alpha-quartz GeO2, N-P pair (NO–PGe), charge 0, C1 symmetry, local vibrational mode: the 4th highest of 7, in a phonon gap by r2SCAN => vibration angle of the defect's P atom with respect to the c-axis 50 °